Calculated properties

formula; system; theory; remark; result
bare Co(0001); "reaction CoCp2 → C10H9Co* + H* (by C-H scission; CoCp2 = bis(cyclopentadienyl)cobalt), 0.84 nm² cell"; optB88-vdW//r²SCAN+rVV10; r2SCAN+rVV10 missed its lab check on barriers; transition-state energy (relative to the separated reactants) -1.02 eV
clean W(110) surface; "reaction [C3H9O3Si]* + HfCp(NMe2)3 → NMe2* + [C3H9O3Si]Hf(C5H5)(NMe2)2* (HfCp(NMe2)3 = (cyclopentadienyl)tris(dimethylamido)hafnium) at a full inhibitor layer of trimethoxy(phenyl)silane (bound by SiPh(OMe)3 → SiC9H13O3* + ½ H2; 1.3 per nm²), surface cell area 1.48 nm²"; rev-vdW-DF2//r²SCAN+rVV10; not checked against measurements; "transition-state energy (relative to the separated reactants) 1.52 eV; activation barrier (from the adsorbed state) 2.56 eV"
amorphous Si3N4, surface groups: 4.3 NH2/nm² + 4.3 NH/nm²; "reaction N-H* + Mo(NtBu)2(NMe2)2 → N-Mo(NtBu)2(NMe2)* + HNMe2 (Mo(NtBu)2(NMe2)2 = bis(tert-butylimido)bis(dimethylamido)molybdenum) at a full inhibitor layer of acetylacetone (enol) (bound by Hacac + NH2* → C5H7O2* + NH3; 3.4 per nm²), less one molecule per cell,, surface cell area 1.16 nm²"; HSE06-D3(BJ)//r²SCAN+rVV10; "not checked against measurements; from a constrained structure, not a true saddle; its edge-sharing tetrahedra may be unusually reactive; one patch of a glass that a learned potential made; the slab has a lower form"; "transition-state energy (relative to the separated reactants) 2.60 eV; shift of the transition-state energy by the inhibitor (inhibited less uninhibited surface, each at its best site) 3.10 eV"
OH-terminated amorphous SiO2 (4.1 OH nm⁻²); "reaction Ru(tmm)(CO)3 → Ru(tmm)(CO)2* + CO (Ru(tmm)(CO)3 = tricarbonyl(trimethylenemethane)ruthenium) at a full inhibitor layer of butyltrihydroxysilane (bound by Si(nBu)(OH)3 + H* → SiC4H11O2* + H2O; 2.8 per nm²), surface cell area 1.45 nm²"; rev-vdW-DF2//r²SCAN+rVV10; "not checked against measurements; from a constrained structure, not a true saddle; one patch of a glass that a learned potential made; the slab has a lower form"; "transition-state energy (relative to the separated reactants) 3.00 eV; activation barrier (from the adsorbed state) 3.58 eV; shift of the transition-state energy by the inhibitor (inhibited less uninhibited surface, each at its best site) 1.91 eV"
clean Cu(111) surface; "reaction Hf(NMe2)4 → C8H23HfN4* + H* (by C-H scission; Hf(NMe2)4 = tetrakis(dimethylamido)hafnium) at a full inhibitor layer of (dimethylamino)dimethyl(octyl)silane (bound by SiMe2(nOct)(NMe2) → SiC12H28N* + ½ H2; 1.3 per nm²), less one molecule per cell,, surface cell area 1.48 nm²"; r²SCAN+rVV10; not checked against measurements; "transition-state energy (relative to the separated reactants) -0.61 eV; activation barrier (from the adsorbed state) 0.97 eV; reaction energy (from the separated reactants to the adsorbed products) -1.30 eV"
bare C54 TiSi2(001) surface; reaction MoO2Br2 → MoOBr2* + O*, surface cell area 1.57 nm²; r²SCAN+rVV10; "this method missed its lab check on barriers; a higher saddle may lie on the way; other bonds change too; the slab has a lower form"; transition-state energy (relative to the separated reactants) -5.56 eV
hydroxylated monoclinic ZrO2(-111), with 4.5 bridging OH per nm²; reaction O-H* + HfCl4 → O-HfCl3* + HCl, 1.33 nm² cell; r²SCAN+rVV10; "this method missed its lab check on barriers; a higher saddle may lie on the way; an unconfirmed saddle; the saddle covers only part of the step; the saddle may be that of another motion"; transition-state energy (relative to the separated reactants) -2.36 eV
OH-terminated amorphous HfO2 (6.7 OH nm⁻²); "reaction [C6H6N]* + Hf(MeCp)2Me(OMe) → Me* + [C6H6N]Hf(MeCp)2(OMe) (Hf(MeCp)2Me(OMe) = methoxo(methyl)bis(methylcyclopentadienyl)hafnium) at a full inhibitor layer of aniline (bound by aniline + OH* → C6H6N* + H2O; 4.2 per nm²), surface cell area 1.19 nm²"; ωB97M-V//r²SCAN+rVV10; "not checked against measurements; a higher saddle may lie on the way; from a constrained structure, not a true saddle; one patch of a glass that a learned potential made"; "transition-state energy (relative to the separated reactants) 1.55 eV; activation barrier (from the adsorbed state) 2.49 eV"
clean Pt(111) surface; "reaction Ru(tmm)(CO)3 → Ru(tmm)(CO)2* + CO* (Ru(tmm)(CO)3 = tricarbonyl(trimethylenemethane)ruthenium) at a full inhibitor layer of aniline (bound by aniline → aniline*; 1.8 per nm²), surface cell area 1.67 nm²"; rev-vdW-DF2//r²SCAN+rVV10; "not checked against measurements; the inhibitors move aside, over an unknown barrier; the top may be a constrained point on the way into the layer"; "transition-state energy (relative to the separated reactants) 0.03 eV; shift of the transition-state energy by the inhibitor (inhibited less uninhibited surface, each at its best site) 3.02 eV"
bare (100) face of TiN; "reaction [C5H4N]* + MoCl5 → Cl* + [C5H4N]MoCl4* at a full inhibitor layer of pyridine (bound by pyridine → C5H4N* + ½ H2; 4.5 per nm²), surface cell area 1.78 nm²"; r²SCAN+rVV10; "not checked against measurements; a structure isn't fully relaxed; from a constrained structure, not a true saddle"; transition-state energy (relative to the separated reactants) 1.12 eV
Cu2O(100) with 5.6×10¹⁴ cm⁻² bridging OH (copper native oxide model); "reaction Hf(NMe2)4 → Hf(NMe2)3* + NMe2* (Hf(NMe2)4 = tetrakis(dimethylamido)hafnium) at a full inhibitor layer of aniline (bound by aniline + OH* → C6H6N* + H2O; 4.2 per nm²), surface cell area 1.43 nm²"; optB88-vdW//r²SCAN+rVV10; "not checked against measurements; from a constrained structure, not a true saddle"; "transition-state energy (relative to the separated reactants) 4.61 eV; activation barrier (from the adsorbed state) 5.54 eV"
OH-terminated amorphous Al2O3 (7.2 OH nm⁻²); reaction O-H* + Ru(EtCp)2 → O-Ru(EtCp)* + EtCpH (Ru(EtCp)2 = bis(ethylcyclopentadienyl)ruthenium), surface cell area 1.11 nm²; ωB97M-V//r²SCAN+rVV10; "r2SCAN+rVV10 missed its lab check on barriers; one patch of a glass that a learned potential made; the slab has a lower form"; transition-state energy (relative to the separated reactants) 1.03 eV
porous organosilicate glass (SiCOH) with a CH3:Si ratio of 2:3 (Si27C18O45H54 model); reaction Si-CH3 + H2 → Si-H + CH4 of one molecule with one Si-CH3 bond, a single 1.83 Å bond, picked for its low product energy, between the attacked Si (bound to 3 O, 1 C) and the leaving C (bound to 3 H, 1 Si, angles to the bond 110°, 110°, 111°); r²SCAN+rVV10; "barely checked against measurements; the glass is a bond-switching model; other bonds change too; probably about 0.2 eV too low, to judge by coupled cluster on molecules"; "transition-state energy (relative to the free gas and the empty glass) 2.96 eV; activation barrier (from the molecule's lowest state beside the bond) 2.68 eV"
hydrogenated a-SiCN containing 39 atom % H (Si36N22C28H54 supercell); reaction Si-N + NH3 → Si-NH2 + H-N of one molecule with one Si-N bond, local geometry of one site picked for a low-energy final state: 1.79 Å bond from the attacked Si (4 N ligands) to the leaving N (bound to 3 Si, angles to the bond 112° and 127°); r²SCAN on r²SCAN+rVV10 geometries; "barely checked against measurements; the glass is a bond-switching model; probably about 0.2 eV too low, to judge by coupled cluster on molecules"; "transition-state energy (relative to the free gas and the empty glass) 3.29 eV; activation barrier (from the molecule's lowest state beside the bond) 3.51 eV"
OH-terminated amorphous Ta2O5 (4.7 OH nm⁻²); "reaction Hf(NMe2)4 → HfC8H24N4(H2)* (in which the surface's O-H bond parts, with what it took from the surface in brackets; Hf(NMe2)4 = tetrakis(dimethylamido)hafnium) at a full inhibitor layer of trimethoxy(propyl)silane (bound by Si(nPr)(OMe)3 + H* → SiC5H13O2* + CH4O; 1.6 per nm²), surface cell area 1.27 nm²"; optB88-vdW//r²SCAN+rVV10; "not checked against measurements; one patch of a glass that a learned potential made; the slab has a lower form; the top may be a constrained point on the way into the layer"; transition-state energy (relative to the separated reactants) -0.24 eV
bare Ru(0001); "reaction RuO4 → RuO4* (between the inhibitors) at a full inhibitor layer of ethanethiol (bound by EtSH → C2H5S* + ½ H2; 6.3 per nm²), 1.57 nm² cell"; optB88-vdW//r²SCAN+rVV10; "not checked against measurements; the inhibitors move aside, over an unknown barrier; the top may be a constrained point on the way into the layer"; transition-state energy (relative to the separated reactants) -0.35 eV